At the PBEsol+SOC level, NaCl-type thallous bromide (remark: without LO-TO splitting) shows a highest optical phonon frequency at Γ of 57 cm-1. In the lab, TlBr (Pm-3m) shows a zone-centre TO phonon of 43 cm⁻¹ (infrared reflectivity oscillator fit).

At the SevenNet-l3i5 (machine-learned potential) level, KIBr2 (P63/mmc) (remark: without LO-TO splitting) shows a highest optical phonon frequency at Γ of 191 cm-1.

According to rVV10, Hf3Zr2S6Se4 (P3m1) (remark: without LO-TO splitting) has a highest optical phonon frequency at Γ of 323 cm-1.

At the HSE06+D3 level, ZrTeS4 (P2/m) (shear strain of +1.8% between the [100] and [010] directions) (remark: without LO-TO splitting) shows a highest optical phonon frequency at Γ of 328 cm-1.